Compound; Space group; System; Theory; Remark; E_surf [J/m²]
Pb4 Pd5 (0001); P-3m1; -; r²SCAN+rVV10; -; 0.36
Er2Pt; Fm-3m; (331) surface; DFT-r2SCAN; -; 1.10
Al4 Ca1 (103); I4/mmm; -; DFT-PBE; -; 0.74
ZrMoP; P-62m; (10-10) surface; DFT-PBE; -; 2.20
C1 O4 Sc5 (101); I4/m; -; DFT-r2SCAN; -; 1.67
Cu2 O3 Sn1 (100); C2/m; -; DFT-r2SCAN; -; 0.58
Pd2B2O; I4/mmm; (101) surface; DFT-PBE; -; 0.99
Au2 Mg10 Pd9 (116); I4mm; -; DFT-r2SCAN; -; 1.25
rocksalt YTe (100); -; -; DFT-PBE; -; 0.25
As1 La1 Pd1 (10-12); P63/mmc; -; r²SCAN+rVV10; -; 1.19
N2 Tl2 Zr3 (0001); P63mc; -; r²SCAN+rVV10; -; 0.59
Ge1 Rh1 Zr1 (100); Pnma; -; r²SCAN+rVV10; -; 2.47
TmCuS2; P2/m; (11-1) surface; DFT-r2SCAN; -; 0.52
B4 Ru1 S4 (001); P1; -; DFT-r2SCAN; may be polar; 0.70
Cu1 S1 (110); F-43m; -; DFT-r2SCAN; -; 0.59
Au10 Ba5 Rb3 Sn2 (0001); R-3m; -; DFT-PBE; -; 0.06
Li1 Na1 Pt1 Sn1 (100); F-43m; -; DFT-r2SCAN; perhaps lowered by a distortion; 0.54
KNi2Cu2Sn2; R-3m; (0001) surface; DFT-r2SCAN; -; 0.44
As1 O5 Ta1 (010); Pnma; -; DFT-r2SCAN; -; 1.15
Pt5 Si2 (111); C2/c; -; DFT-r2SCAN; -; 1.49
2H-MoS2 (0001); P63/mmc; -; r²SCAN+rVV10; -; 0.19
Au1 Sn1 Y1 (10-13); P63mc; -; r²SCAN+rVV10; -; 1.38
Al3 Cu2 Ge1 (01-12); R3m; -; DFT-r2SCAN; -; 1.15
antiperovskite Ca3AuN (110); -; -; DFT-PBE; -; 0.70
H1 Ni3 Sc1 (111); Pm-3m; no spin; r²SCAN+rVV10; -; 1.66
BaGa2SiTe6; C2/c; (010) surface; r²SCAN+rVV10; -; 0.31
Re2 Y1 (111); Fd-3m; another cut; DFT-PBE; -; 2.15
As1 Pd1 Y1 (001); P4/nmm; -; r²SCAN+rVV10; -; 1.02
Be2 O3 Zn1 (130); Cmc21; -; DFT-r2SCAN; -; 1.04
Ca2 Ge1 Pd3 (0001); R-3m; another cut; DFT-r2SCAN; -; 1.05
P2 Zr1 (102); Pnma; -; r²SCAN+rVV10; -; 1.58
marcasite-type RuSb2 (101); Pnnm; -; DFT-PBE; -; 1.00